Calculated properties

[r²SCAN+rVV10] NbScSe₄ [C2/m]: net magnetization = 0.0 μB/atom
[r²SCANh] HfNa₂S₃ [C2/m]: calculated smallest valence-to-conduction band separation at the same k-point = 3.21 eV, ρ = 4.29 g cm⁻³, formation energy with respect to competing phases = -194 meV per atom
[r2SCAN] LaF2 [I4/mmm], (102) surface (remark: perhaps lowered by a distortion): surface energy γ = 0.3 J m-2
[r²SCAN0] LuSmLa₂Ca₇O₉ [Cmmm]: V/N = 16 Å³/atom
[r2SCAN] Zr₅CSb₃ [P6₃/mcm], (10-10) face: electron work function = 4.2 eV
[r2SCAN] Al₂Ba₂Te₅ [P1]: net magnetization = 0.0 μB/atom
[r2SCAN] Ga₃Co [P4₂/mnm]: bulk modulus = 114 GPa
[r2SCAN] CoV₃ [Fm-3m]: V/N = 12 Å³/atom
[r2SCAN] Nb₈Ge [Fmmm]: shear elastic modulus = 45 GPa, E = 125 GPa
[r2SCAN] Ti2FeNi3ZnSn [R3m]: bulk modulus = 163 GPa
[r2SCAN] CrMn₂S₃ [Ibam]: stabilisation energy of spiral magnetic order with respect to the lowest-energy collinear order = 1.9 meV per magnetic atom, twist rate of the spin spiral = 337 ° per nm, spin-spiral wavelength λ = 11 Å, angular deviation δθ from collinearity for the nearest twisted spin pair in the magnetic spiral = 15 deg
[r2SCAN] TiGa₂BaO₆ [P3m1]: calculated band gap = 2.8 eV